DFT results

Crystal	Space group	Case	Functional	Remark	Result
AlGaMgO4	No. 8	-	PBEsol	-	average high-frequency dielectric constant 3.541; long-wavelength refractive index n_∞ averaged over polarisation directions 1.882
(010) Au2Rb2SeTe surface	No. 38	t_film = 14.0 Å	LDA	doubtful: it includes the strain energy of another functional's geometry	surface formation energy 0.2 J/m^2
Zn2GaPN4	I-4	(100) surface, 11.1 Å film	HSEsol	-	ionization potential (IP) 7.0 eV
Sc2Rh5ZnB2	P4/mbm	-	r2SCAN	-	lattice parameter a 9.270 angstrom; c 3.044 angstrom
(010) C5MoTa2Zr2 surface	No. 44	t_film = 9.0 Å	r2SCAN	-	mean nearest-neighbour distance 2.162 angstrom; vertical distance between the film's topmost and bottommost nuclei 6.886 angstrom; separation of the closest pair of atoms 1.979 angstrom
AlCu4Ta	No. 216	-	EAM (force field)	-	bulk modulus K 112 GPa
AgZnIn	P3m1	-	LDA	-	average volume per atom 18 Å³ per atom
Cu2TeY2	No. 187	-	TPSS	-	enthalpy of formation -0.7 eV atom⁻¹
Cd3Mg3Se2Te4	No. 156	Zn atom occupying a Mg lattice site (site 2 of 3), 1 out of 9	HSE06	-	calculated largest E_g near the Fermi energy 1.732 eV; calculated HOMO-LUMO gap 1.732 eV
AlGePSr2	No. 11	-	r2SCAN	-	bulk modulus K 39 GPa
B2CrO6Zn	No. 148	neutral Cr vacancy, supercell of 40 atoms	HSE06	-	DOS near E_F (about ±0.4 eV) 0.068 states/eV per atom; spin polarisation near the Fermi level 100 %; net μ_spin per cell 2 μB; highest spin moment of any atom 1.816 μB
Zr2Ta2WC5	C2/m	-	HSE12s	-	DOS near E_F (about ±0.4 eV) 0.227 states/eV per atom